Compound; Space group; Theory; Result
monoclinic ordered BeHgSe1.5S0.5; Pm; DFT-r2SCAN; "density 6.559 g/cm³; mean distance to the nearest neighbour 2.293 Å; lattice constant a 6.486 Å; lattice constant b 3.866 Å; lattice constant c 6.948 Å; β of the conventional cell 90.69 °"
rhombohedral Zn2ScGa3O8; R-3m; DFT-r2SCAN; "density 5.682 g/cm³; mean distance to the nearest neighbour 1.989 Å; lattice constant a 5.933 Å; lattice constant c 14.75 Å; mean distance from the Sc site to its 6 nearest neighbours 2.083 Å"
monoclinic ordered Ba0.5Sr0.5Nb2O6; P2/m; DFT-HSE06; "density 5.367 g/cm³; mean distance to the nearest neighbour 1.972 Å; lattice constant a 5.989 Å; lattice constant b 3.856 Å; lattice constant c 10.56 Å; β of the conventional cell 90.61 °"
In2GaAl2N5; R3m; DFT-r2SCAN; "density 5.574 g/cm³; mean distance to the nearest neighbour 1.946 Å; lattice constant a 3.277 Å; lattice constant c 40.69 Å; mean distance from the N site to its 4 nearest neighbours 2.020 Å"